{"compound": "AlGaTe5", "space_group": "I-4, #82", "method": "PBEsol+D3(BJ)-ATM", "remark": "doubtful", "static k value": 26}
{"compound": "Ca4SeTe3", "space_group": "Cmmm", "method": "DFT (r2SCAN)", "static k value": 12}
{"compound": "LaLuCu2O2Te2", "space_group": "P4mm, #99", "method": "r2SCAN+D3(BJ)-ATM", "static k value": 20}
{"compound": "CdCN2", "space_group": "R-3m, #166", "system": "[11-20], [1-100] shear strain component = +1.2%", "method": "DFT (r2SCAN)", "static k value": 11}
{"compound": "monoclinic AlNbO4", "system": "-2% equibiaxial strain in (001)", "method": "DFT-PBEsol", "static k value": 12, "observed": "unstrained AlNbO4 (C2/m): static permittivity = 12 (ceramic, at microwave frequency)"}
{"compound": "SrLa2ZrO6", "space_group": "R3, #146", "method": "DFT (r2SCAN)", "static k value": 19}
{"compound": "SrPtTeO6", "space_group": "P312", "system": "-1.5% biaxial strain in the (0001) plane", "method": "DFT-PBEsol", "static k value": 9}
{"compound": "SrHfO3", "space_group": "Cmcm, #63", "method": "DFT-PBEsol", "static k value": 42, "observed": "SrHfO3 (Pnma): static permittivity = 31 (ceramic, at 1 MHz)"}
{"compound": "RbBe2F5", "space_group": "C2", "system": "+6.75% shear strain between [001] and [010]", "method": "DFT-PBEsol", "static k value": 5}
{"compound": "LuInNb2O8", "space_group": "Cm, #8", "method": "DFT (r2SCAN)", "static k value": 25}
{"compound": "Cu2GaBSe4", "space_group": "I-4, #82", "method": "DFT-PBEsol", "remark": "doubtful", "static k value": 13}
{"compound": "MgCd2BeS4", "space_group": "Pm, #6", "method": "DFT-PBEsol", "static k value": 9}
{"compound": "Ga2Al3As5", "space_group": "R3m", "system": "at 4 GPa", "method": "DFT (r2SCAN)", "static k value": 11}
{"compound": "Ac4N2O2BrCl", "space_group": "Cm, #8", "method": "DFT (r2SCAN)", "static k value": 12}
{"compound": "HfSn3O8", "space_group": "P2", "method": "DFT (r2SCAN)", "static k value": 14}
{"compound": "Mg3Cd3S5Se", "space_group": "P3m1, #156", "method": "DFT-PBEsol", "static k value": 8}
{"compound": "MgZnTe2", "space_group": "P-4m2, #115", "system": "under biaxial strain of -2.25% in the (001) plane, other dimensions fixed", "method": "DFT-PBEsol", "static k value": 9}
{"compound": "InAl4Sb5", "space_group": "Cm, #8", "method": "DFT-PBEsol", "remark": "doubtful", "static k value": 14}
{"compound": "Mg2ZnCdS4", "space_group": "I-4", "method": "DFT-PBEsol", "static k value": 8}
{"compound": "CsRb3As4H4", "space_group": "P1", "method": "DFT-PBEsol", "remark": "doubtful: it relaxed to a cell whose proportions differ from the given one's by over 8%", "static k value": 9}
{"compound": "Tl2PbBr2I2", "space_group": "C2/m", "method": "DFT-PBEsol", "static k value": 20}
{"compound": "Ba2WMoO8", "space_group": "I-4, #82", "method": "DFT-PBEsol", "static k value": 10}
{"compound": "Ag2H6N2IBr", "space_group": "Pm, #6", "method": "DFT (r2SCAN)", "static k value": 7}
{"compound": "Ba2AlTaO6", "space_group": "Fm-3m, #225", "system": "at 4 gigapascals", "method": "r2SCAN+D3(BJ)-ATM", "static k value": 21}
{"compound": "SrMgAsH", "space_group": "P3m1, #156", "method": "DFT-PBEsol", "remark": "doubtful: it relaxed to a cell whose proportions differ from the given one's by over 8%", "static k value": 39}
{"compound": "CsAcTeSe", "space_group": "R3m, #160", "system": "[11-20] axis strained uniaxially by +0.5%", "method": "DFT (r2SCAN)", "static k value": 11}
{"compound": "CaSnS3", "space_group": "Pnma, #62", "method": "DFT-PBEsol", "remark": "doubtful", "static k value": 34}
{"compound": "SrTiF6", "space_group": "R-3m, #166", "method": "DFT (r2SCAN)", "static k value": 14}
{"compound": "SrIn2S4", "space_group": "I422, #97", "method": "DFT-PBEsol", "static k value": 12}
{"compound": "GaAl4N5", "space_group": "Imm2, #44", "method": "DFT-PBEsol", "static k value": 9}
{"compound": "In3AlP3As", "space_group": "Amm2, #38", "system": "-2.4% equibiaxial strain in (010)", "method": "DFT-PBEsol", "remark": "doubtful", "static k value": 13}
{"compound": "HfZr2SnC4", "space_group": "P3m1, #156", "method": "DFT-PBEsol", "remark": "doubtful", "static k value": 22}